Computed values

As measured, SrP2O6 (phase not stated) has a formation enthalpy of -587.5 kcal/mol (derived from vapour pressure data, Knudsen effusion). r2SCAN meta-GGA gives SrP2O6 in C2 a formation energy per atom of -2.7 eV/atom.